Gd2Mg2O5 [P21/m, No. 11] by r²SCAN => volume 13 Å³/atom
ReN2 [P-6m2] by r²SCAN => volume 9 Å³/atom
BiGa3O6 [P21/c], no spin by r2SCAN+rVV10 => volume 11 Å³/atom
AlScSe5Zr [P-1, No. 2] by r2SCAN+rVV10 => volume 26 Å³/atom
Cu2Se5Ta2 [P2, No. 3] by r2SCAN+rVV10 => volume 21 Å³/atom
HfTaMoSe6 [P-1] by r2SCAN+rVV10 => volume 23 Å³/atom
AuF3Mn [P21/c, No. 14] by r2SCAN+U => volume 13 Å³/atom
Fe4I6S [C2, No. 5] by r2SCAN+U+rVV10 => volume 36 Å³/atom